When rhombohedral PbSi₇ [R3m] is calculated with PET-OMat-S (machine-learned potential), the volume is 22.6 Å³/atom.
When trigonal TaSi₅C₄Ge₂ [P3m1] is calculated with SevenNet-0 (machine-learned potential) (remark: without LO-TO splitting), the highest zone-center phonon frequency is 822 cm-1.
When trigonal MoTaSTe₃ [P3m1] is calculated with LDA+SOC, the density of states within about 0.2 eV of the Fermi level is 0.552 states/eV per atom.
We ran CHGNet 0.3.0 (machine-learned potential) on rhombohedral FeRuTi₂O₆ [R3] and found that its shear modulus (Hill average) is 22.42 GPa, its Young's modulus (Hill average) is 63.90 GPa, its elastic constant C11 is 202.9 GPa, its elastic constant C12 is 131.0 GPa, its elastic constant C13 is 124.2 GPa and its elastic constant C33 is 146.3 GPa.